| crystal | case | method | remark | log10 of net reaction events per site per second at 150 °C, disregarding competing reactions | log10 of net reaction events per site per second at 250 °C, disregarding competing reactions | log10 of net reaction events per site per second at 350 °C, disregarding competing reactions |
|---|---|---|---|---|---|---|
| a-SiO$_{2}$ (4.1 OH/nm²) | reaction [C2H3O2]* + TiCl4 → Cl* + [C2H3O2]TiCl3 at a full inhibitor layer of acetic acid (bound by AcOH + OH* → C2H3O2* + H2O; 3.4 per nm²), in-plane cell area 1.45 nm², pressure of the gas 10 Pa | transition-state theory on HSE06-D3(BJ)//r²SCAN+rVV10 | not checked against measurements; an unconfirmed saddle; one patch of a glass that a learned potential made; the separated products may be too high; the slab has a lower form; with estimated vibrations | -7.5 | -6.2 | -5.2 |